Task: estimate the r2SCAN meta-GGA result for trigonal O6PbRaTe(11-20) [P312, trigonal] (t_film = 8.3 Å).
Answer: CBM depth below vacuum 5.21 eV

Task: estimate the DFT (PBEsol) result for monoclinic CaN6Zr5(010) [C2/m, monoclinic] (t_film = 4.9 Å) (remark: doubtful).
Answer: electronic density of states near the Fermi level (within about 0.2 eV) 0.376 states/eV per atom

Task: estimate the OFR2 result for actinium-site strontium in orthorhombic AcO3Sc [Imma, orthorhombic] (1 of 8 replaced) (remark: doubtful: it includes the strain energy of another functional's geometry).
Answer: substitution energy 3.58 eV

Task: estimate the r2SCAN meta-GGA result for triclinic Al4CaMg4N8Sr [P1, triclinic].
Answer: volume per atom 12.1 Å³/atom

Q: What does DFT (PBEsol) give for Cu3Au-type Cu3Pt(111) (t_film = 6.4 Å)?
A: The specific surface energy is 1.74 J m⁻².

Q: What does r²SCAN+SOC give for indium-site cadmium (site 3 of 5) in triclinic GaIn5P2Sb4 [P1, triclinic] (1 of 10 replaced) (remark: doubtful: it includes the strain energy of another functional's geometry)?
A: The substitution energy is 0.63 eV.

Q: What does DFT-LDA give for monoclinic HfO4Sn(001) [P2/c, monoclinic] (t_film = 10.5 Å)?
A: The CBM depth below vacuum is 4.69 eV.

Task: estimate the DFT (PBEsol) result for monoclinic NTiZr(010) [C2/m, monoclinic] (t_film = 6.3 Å).
Answer: theoretical E_g 0.00 eV

Task: estimate the r²SCAN+D3(BJ) result for the (110) surface of PdCu4Zn5 [P4/mmm] (4.2 Å film) (remark: doubtful: the cells may differ in a second way, such as a distortion that only some of them made, so their differences needn't come from the stated change).
Answer: work function Φ 4.56 eV

Q: What does DFT-LDA give for a neutral magnesium vacancy (site 2 of 2) in tetragonal CdMg2O4Zn [P4/mmm, tetragonal] (simulation box of 32 atoms) (remark: doubtful)?
A: The net spin magnetic moment per cell is 0.000 μ_B.

Task: estimate the DFT-LDA result for monoclinic Al5Ti2(100) [C2/m, monoclinic] (t_film = 17.0 Å).
Answer: work function Φ 3.97 eV

Q: What does HSE06+D3 give for a sheet of monoclinic Mo3S3SeTe2 [Cm, monoclinic] (2-layer)?
A: The theoretical E_g is 1.02 eV.

Q: What does r2SCAN meta-GGA give for monoclinic Pb4Se3Sn4Te5 [Cm, monoclinic]?
A: The unit-cell edge length a is 15.45 Å, the lattice constant b is 8.923 Å and the lattice parameter c is 7.851 Å.

Task: estimate the r²SCAN+rVV10 result for tetragonal AlPt3 [P4/mbm, tetragonal].
Answer: electronic density of states near the Fermi level (within about 0.4 eV) 0.510 states/eV per atom

Q: What does HSE06 hybrid DFT give for cubic NbRh3(111) [Pm-3m, cubic] (t_film = 6.7 Å) (remark: doubtful: it includes the strain energy of another functional's geometry)?
A: The specific surface energy is 2.69 J m⁻².

Q: What does DFT (PBEsol) give for a neutral S vacancy (next to 6 Zr) in HfZrCS [P-6m2] (32-atom cell)?
A: The electronic density of states near the Fermi level (within about 0.4 eV) is 0.257 states/eV per atom.

Task: estimate the optB88-vdW result for a neutral S vacancy in HfTiS2Se2 [C2/m] (36-atom cell, from the pure elements) (remark: doubtful: it includes the strain energy of another functional's geometry).
Answer: defect formation enthalpy ΔH_f 3.14 eV

Q: What does HSE06 hybrid DFT give for Si substituting for Ge in Hf2TiGeO8 [Cmmm] (1 in 4) (remark: doubtful: it includes the strain energy of another functional's geometry)?
A: The substitution energy is -2.53 eV.

Q: What does PET-OMat-S (machine-learned potential) give for tetragonal Hf4MoSi4W [P4/m, tetragonal]?
A: The formation energy per atom is -0.74 eV atom⁻¹.

Task: estimate the OFR2 result for titanium-site molybdenum in LT-GePtTi (1 of 8 replaced).
Answer: net spin magnetic moment per cell 2 μ_B and largest local magnetic moment (spin contribution) 1.263 μ_B

Task: estimate the r2SCAN meta-GGA result for the (100) surface of Ba2ScO4 [I4/mmm] (8.3 Å film).
Answer: electronic density of states near the Fermi level (within about 0.2 eV) 1.078 states/eV per atom

Task: estimate the r2SCAN meta-GGA result for rhombohedral Ag3Mg4Sn(11-20) [R-3m, rhombohedral] (t_film = 11.8 Å).
Answer: electronic density of states near the Fermi level (within about 0.2 eV) 0.342 states/eV per atom

Q: What does DFT-LDA give for manganese-site antimony in tetragonal AsCsMn [P4/nmm, tetragonal] (1 of 8 replaced)?
A: The largest local magnetic moment (spin contribution) is 3.402 μ_B.

Task: estimate the DFT (PBEsol) result for zircon-type CrO4Sm.
Answer: largest local magnetic moment (spin contribution) 5.184 μ_B